First-principles data

(101) surface of α-cristobalite SiO₂ with a single-silanol density of 4.9 nm⁻², Zr atom (bonded to 4 Br, and to 2 O of the surface) of intact adsorbed ZrBr4, areal coverage of 0.61 per square nanometer by r2SCAN+rVV10 → minimum Zr–Br bond length 2.47 Å, longest Zr–Br bond length 2.58 Å, length of the shortest bond from zirconium to surface oxygen 2.33 Å, longest adsorbate–surface Zr–O bond 2.59 Å, perpendicular height above the outermost heavy atom of the adsorbate-free substrate 1.3 Å
surface-hydroxylated (0001) α-Al₂O₃ (areal density of bridging OH = 15.3 nm⁻²), Zr atom (bonded to 4 Br, and to 3 O of the surface) of intact adsorbed ZrBr4, areal coverage of 0.73 per square nanometer by r2SCAN+rVV10 → minimum Zr–Br bond length 2.62 Å, longest Zr–Br bond length 2.72 Å, length of the shortest bond from zirconium to surface oxygen 2.23 Å, longest adsorbate–surface Zr–O bond 2.33 Å, perpendicular height above the outermost heavy atom of the adsorbate-free substrate 1.8 Å